Simulation summary

[LAK on r2SCAN geometries] non-crystalline In–Ga–Zn oxide with [In]:[Ga]:[Zn] = 1:3:6, H on metal at an O vacancy holding one H (charge +1) (remark: such values missed their lab check, which had only other elements; a learned potential made the glass; some sites include a lasting rearrangement of the glass): absolute ²H quadrupole coupling constant C_Q, averaged over 12 sites = 0.059 MHz, smallest ²H NMR quadrupolar coupling magnitude C_Q in a set of 12 sites = 0.027 MHz, ²H quadrupole coupling e²qQ/h (C_Q), largest magnitude among 12 sites = 0.093 MHz, standard deviation (1σ) of the magnitude of the ²H quadrupolar coupling constant C_Q over 12 sites = 0.020 MHz
[scalar-relativistic LDA] isolated neutral Lu–Au atom pair, lowest electronic state found, spin-unrestricted (remark: unlike r2SCAN's): net number of unpaired electrons at 0.45 Å = 0.00, net number of unpaired electrons at 0.6 Å = 2, net number of unpaired electrons at 1.5 Å = 0.00
[r²SCAN] amorphous InGaZnO4, Ga atom (bonded to 5 O; 3.54 Å from the defect) at an O vacancy (charge 0; the missing O was bonded to 1 In, 1 Ga and 1 Zn; nearest metals In at 1.4 Å, Ga at 1.6 Å, Zn at 2.3 Å, Zn at 2.8 Å and Zn at 3.0 Å) (remark: such values missed their lab check; a learned potential made the glass): ⁷¹Ga NMR quadrupolar coupling parameter C_Q = 20.8 MHz, η (EFG) = 0.77
[transition-state theory on optB88-vdW//r2SCAN+rVV10] amorphous HfO2 surface bearing 6.7 OH groups per nm², hexafluoroacetylacetone (enol) adsorbed, 1.19 nm² cell, gas at 10 Pa (remark: not checked against measurements; one patch of a glass that a learned potential made): common logarithm of the fraction of sites occupied by the intact molecule at equilibrium at 250 °C, disregarding reactions = -3.0
[HSE06] cubic diindium trioxide, N(O)-Si(In) complex, charge +3, spin 1/2, on the In site with 6 O at a mean 2.19 Å, about C1 symmetry, nucleus: In with 5 O at 2.12 to 2.15 Å, 3.0 Å from the atom with the most spin (remark: the isotropic part lacks core polarization): indium-115 isotropic HFC constant = -14.6 MHz, b(¹¹⁵In) (A∥ = a + 2b) = 0.83 MHz
[RPBE-D3//r2SCAN+rVV10] SiHMe3 adsorbed on bare Ge(100), with buckled dimers (p(2×2)), coverage 0.78 per nm², intact (remark: the same calculation in r2SCAN+rVV10 missed its lab check): adsorption energy E_ads (negative = exothermic) = -0.53 eV
[PBEsol on r2SCAN geometries] AlN (P63mc), interstitial Li at the prismatic stacking fault on (11-20), with a shift of 1/2[1-101], charge +1 (remark: not checked against measurements): segregation energy for the most stable site in the planar fault, with negative values meaning binding = -1.110 eV
[HSE06 on r2SCAN geometries] BN (P63mc), slip by 1/3[-1-123] on (11-22), between atomic planes 0.82 Å apart (remark: not checked against measurements): unstable stacking energy, atoms relaxed only perpendicular to the fault plane = 7346 mJ/m²
[DLPNO-CCSD(T)/CBS//B3LYP-D4 plus ωB97M-V/SMD solvation with no outer waters and a literature proton hydration energy] reaction [Zr(OH)5(H2O)]⁻(aq) ⇌ [Zr(OH)6]²⁻(aq) + H⁺(aq) (remark: the same calculation in ωB97M-V/SMD missed its lab check; the method's mean absolute error on like measurements is 4.4 log units): pKa (25 °C) = 15.2
[r2SCAN+rVV10 on rescaled rev-vdW-DF2 geometries] Ga in place of one Ir atom 0.8 Å below the Si-terminated IrSi(011) surface, axes b < a < c, Ga relaxes off the site (remark: the same calculation in rev-vdW-DF2 missed its lab check on pure metals; reference state: a whole plane shifted sideways, so it may depend on the slab's size): E_segr from a like site at 3.5 Å depth to this site (negative if exothermic) = -0.40 eV
[ωB97M-V//ωB97X-D3(BJ)] dissociation of gaseous GeF(NH2)3⁻ into GeF(NH2)2⁻ and NH2 (remark: not checked against measurements; the ion is at best metastable): reaction energy for dissociation at 0 K = 1.14 eV
[r²SCAN] MIM capacitor stack with an amorphous Ta2O5 dielectric and TiN(001) electrodes (remark: one small model of the interface): Bader electron transfer from oxide to electrode per interface area = -1.48 per nm²
[transition-state theory on r2SCAN+rVV10] pristine Ru(0001), reaction HfCp(NMe2)3 → C11H22HfN3* + H* (by C-H scission; HfCp(NMe2)3 = (cyclopentadienyl)tris(dimethylamido)hafnium) at a full inhibitor layer of trimethoxy(propyl)silane (bound by Si(nPr)(OMe)3 → SiC6H15O3* + ½ H2; 1.9 per nm²), 1.57 nm² cell, gas at 10 Pa (remark: not checked against measurements; an unconfirmed saddle; assumes that the H is carried off; the inhibitors move aside, over an unknown barrier; with estimated vibrations): log10 of the net turnover frequency in s⁻¹ at 150 °C, neglecting competing reactions = -16.6, log10 of the net turnover frequency in s⁻¹ at 250 °C, neglecting competing reactions = -14.8, log10 of the net turnover frequency in s⁻¹ at 350 °C, neglecting competing reactions = -13.5
[r2SCAN-D4//ωB97X-D3(BJ)] gaseous Nb(NtBu)(OH)⁻, quartet, anion of: (tert-butylimido)(hydroxo)niobium (remark: the doublet is spin-contaminated, so the true gap may differ much; a ground state's spin is unsure): electronic spin-state splitting E_doublet − E_quartet = 0.15 eV
[RPBE//r2SCAN+rVV10] hydroxylated β-Ga2O3(010), with 5.8 terminal OH and 5.8 bridging OH per nm², etch step *Ga + *OH + HF(g) → *Ga-F + H2O(g) (HF turning OH into H2O), 1.37 nm² cell (remark: not checked against measurements): E_ads = E(surface + reactant) − E(surface) − E(reactant) = -0.54 eV, ΔE_rxn with reactants and products at infinite separation = -0.17 eV, ΔE_rxn (separated reactants → separated products, best site found) = -0.51 eV, reaction energy from separated reactants to adsorbed products = -0.64 eV
[ωB97M-V/SMD//B3LYP-D4] reaction of the SiO2 model cluster Si(OSiH3)2F-OSiH3 with OH⁻ and N(CH3)4⁺ in water that breaks the Si–O bond, 3 further explicit waters, etchant at 1 mol/L, its parts already together, associative path (remark: this method missed its lab check): gas-phase electronic contribution to the activation free energy at 25 °C = 43.4 kJ/mol, implicit solvation term in ΔG‡ (25 °C) = 7.1 kJ/mol, zero-point vibrational energy (ZPVE) contribution to the Gibbs energy of activation at 25 °C = -4.0 kJ/mol, thermal enthalpy contribution to ΔG‡ at 25 °C = -1.2 kJ/mol, -TΔS term in the Gibbs free energy barrier at 25 °C = 1.2 kJ/mol
[r²SCAN] aluminium (Fm-3m, No. 225), under a constant hydrostatic pressure of 8 GPa, in tension along [111], other stresses relaxed, stress and strain counted from the hydrostatic state: bond length d of the most stretched Al–Al pair at a tensile strain of 0% = 2.752 angstrom, bond length d of the most stretched Al–Al pair at a tensile strain of 1% = 2.768 angstrom, bond length d of the most stretched Al–Al pair at a tensile strain of 2.5% = 2.793 angstrom, bond length d of the most stretched Al–Al pair at a tensile strain of 5% = 2.835 angstrom, bond length d of the most stretched Al–Al pair at a tensile strain of 7.5% = 2.878 angstrom, bond length d of the most stretched Al–Al pair at a tensile strain of 10% = 2.922 angstrom
[r²SCAN] wurtzite GaN co-doped with Li (4.17% of cation sites) and P (4.17% of cation sites), stress-free, one quasi-random Ga44Li2P2N48 cell, single domain (remark: not checked against measurements): elastic stiffness C11 = 343 GPa, elastic stiffness C12 = 125 GPa, elastic stiffness C13 = 90 GPa, elastic stiffness C33 = 378 GPa, elastic stiffness C44 = 94 GPa
[r2SCAN+rVV10] amorphous Al2O3 surface bearing 7.2 OH groups per nm², reaction [C6H5S]* + MoO2Cl2 → Cl* + [C6H5S]MoO2Cl at a full inhibitor layer of benzenethiol (bound by PhSH + OH* → C6H5S* + H2O; 2.7 per nm²), less one molecule per cell,, 1.11 nm² cell (remark: not checked against measurements; from a constrained structure, not a true saddle; one patch of a glass that a learned potential made; the slab has a lower form; the true top may be higher): TS energy relative to separated reactants = -0.58 eV, reaction barrier from the adsorbed state = 0.76 eV
[r2SCAN + T-matrix and Boltzmann transport] cassiterite (tin(IV) oxide), Zn(Sn) center, charge -2, no free-carrier scattering, averaged over directions (remark: this method missed its lab check on dopants that give free carriers; the defect's scattering is probably a little low; the change in the bonds probably reaches beyond the atoms calculated): defect concentration at which κ_latt(300 K) is 10% below its defect-free value = 5.2e+19 cm^-3, defect concentration at which κ_latt(300 K) is 50% below its defect-free value = 7.2e+20 cm^-3
[BEEF-vdW on rev-vdW-DF2 geometries] clean molybdenum (110) surface, ordered monolayer of the alkyne C12H5F17 (R-C≡CH → RCC* + ½ H2, R = 1H,1H,2H,2H-perfluorodecyl), 2.86 molecules per nm², 1 per cell (remark: not checked against measurements): reaction energy per molecule relative to the uncoated surface and gas-phase molecules (negative = favorable) = -3.80 eV, bare-surface work function Φ_0 = 4.79 eV
[r2SCAN+rVV10] borophosphosilicate glass with three B and two P to 14 Si (modelled as Si28B6P4O75), reaction P-O + H2O → P-OH + H-O of one molecule with one P-O bond, at one 1.56 Å bond picked as typical, with the attacked P bonded to 4 O, and the leaving O to 1 P and 1 Si at an angle of 151° to the bond (remark: the glass is a bond-switching model; other bonds change too; the highest of 2 saddles; the H passes by way of another atom; a higher saddle may lie on the way): ΔE_ZPE at the TS (vs. free gas + empty glass) = 0.01 eV
[GGA-PBEsol] amorphous SiO2 slab bearing 4.1 OH per square nanometer of surface, band of the Si-O stretch of OH bonded to Si (mixed with the motion of the slab's own bonds; the higher in wavenumber of 2 such; 2 modes per cell) at the reacting site after the step O-H* + SiMe3(NMe2) → O-SiMe2(NMe2)* + CH4, 1.5 nm² cell (remark: not checked against measurements; one small patch, and a learned potential made the glass; the product may have lower forms): IR intensity per cell from the dynamic dipole normal to the surface = 86 km/mol
[scalar-relativistic MP2] isolated neutral Br–Br atom pair, lowest electronic state found, head-on collision, by centre-of-mass energy (remark: not checked against measurements): minimum approach distance at an energy of 1000 eV = 0.615 angstrom
[HSE06+rVV10 on r2SCAN+rVV10 geometries] one In atom on freestanding single-layer h-BN with an isolated N monovacancy (remark: the same calculation in r2SCAN+rVV10 missed its lab check): maximum binding energy over all sites, relative to the free atom (positive = bound) = 1.84 eV, transition-state energy for penetration relative to the free atom = 3.32 eV, most favourable site energy, adatom on the perfect sheet taken as zero = -1.54 eV, energy change from an adatom on the pristine sheet to the transition state for crossing the sheet = 3.62 eV
[r²SCAN] interstitial hydrogen in amorphous indium gallium oxide (In:Ga = 1:2), charge -1, as a hydroxyl whose O is bonded to In at 2.10 Å, In at 2.15 Å, with the next O 1.76 Å from H (remark: a learned potential made the glass; this method's wavenumbers just missed their lab check): ν_O-H (harmonic) = 3405 cm⁻¹, r(O–H) = 0.979 angstrom, net charge on H by Bader partitioning = 0.61 e
[PBE0-D3(BJ)//ωB97X-D3(BJ)] gas-phase dissociative electron attachment e⁻ + Ge(tBu)Cl3 → GeCl3⁻ + tBu (remark: not checked against measurements): thermochemical onset at 0 K = -0.79 eV
[RPBE on rescaled r2SCAN geometries] Cu (Fm-3m), Zr-C pair (Zr on Cu's site and interstitial C), 108-site supercell (remark: not checked against measurements): E_b of the most stable configuration found (E_b > 0 for attraction) = 0.589 eV
[HSE06 on r2SCAN+rVV10 geometries] polar orthorhombic (Pca21) HfO2 with Lu on 6.25% of the cation sites and compensating vacancies on 1.56% of the O sites, stress-free, one quasi-random Hf30Lu2O63 cell, lowest unconstrained path found for polarization reversal in 32 formula units (remark: not checked against measurements): barrier height for polarization switching = 63.1 meV per formula unit
[r2SCAN-D4/SMD//B3LYP-D4] P–O bond cleavage in PO(OH)2-OPO(OH)2 (a cluster model of phosphosilicate glass) by OH⁻ in aqueous solution, 3 further explicit waters, etchant at 1 mol/L, dissociative path (remark: this method missed its lab check): ΔG of the reactant complex vs. separated reactants (25 °C) = -129.0 kJ/mol, relative Gibbs free energy of the intermediate at 25 °C (bond broken and not replaced, separated reactants = 0) = -18.8 kJ/mol, Gibbs energy ΔG of the post-reactive complex relative to the reactants at infinite separation (25 °C) = -152.4 kJ/mol
[r²SCAN] Rh atom dissolved interstitially in amorphous Ti38B25N37, relaxed from the largest voids, mean over sites (remark: not checked against measurements; a learned potential made the glass): insertion energy relative to bulk Rh = 0.13 eV
[r2SCAN+rVV10] Hf0.5Zr0.5O2 in the polar orthorhombic phase (space group Pca2_1, No. 29) with uncompensated V_O on 1.56% of O sites, (001) film at -2% biaxial strain, one quasi-random Hf16Zr16O63 cell, single domain, axis 1 the long one and 3 along the polarization as counted from fluorite (remark: not checked against measurements): elastic stiffness C44 = 96 GPa, elastic stiffness C55 = 106 GPa, elastic stiffness C66 = 153 GPa